First-principles data

r²SCAN+U run on SrFeIrO6 (strontium iron iridium oxide) (No. 149) finished: B/G = 2.38, longitudinal speed of sound = 5.14 km s⁻¹, transverse wave speed cT = 2.67 km s⁻¹, Debye-averaged speed of sound = 2.99 km s⁻¹, Debye temperature TD = 372 K, minimum lattice contribution to the thermal conductivity = 1.0 W/m-K
r²SCAN+U shifted to the HSE06 gap run on LiScVF6 (lithium scandium vanadium fluoride) (No. 102) finished: refractive index perpendicular to the c axis at 589 nm = 1.52, refractive index for 589 nm light polarised parallel to the c-axis = 1.56
DFT-r2SCAN run on Ag2RhF5 (Cmcm) finished: electron effective mass m* = 0.77 mₑ
r²SCAN+rVV10 run on SnSO4 (P-1) finished: first-neighbor distance r(S–O) = 1.46 Å, first-neighbor distance r(Sn–O) = 2.18 Å